First-principles data

Compound, System, Method, Remark, "Post-impact energy of the relaxed slab and all species leaving it, kinetic energy excluded, with respect to the original slab and the isolated projectile [eV]"
F-modified Si(100) (13.5 F nm⁻² added to the bare p(2×2) buckled-dimer reconstruction), "one impact of a neutral 25 eV He atom, perpendicular incidence, path 0.72 Å from F lying 1.0 Å above the top and 1.81 Å from Si lying 0.2 Å below the top, slab temperature 0 K", RPBE on r2SCAN geometries, "not checked against measurements; one trajectory, not a mean; too near zero to tell its sign", 0.23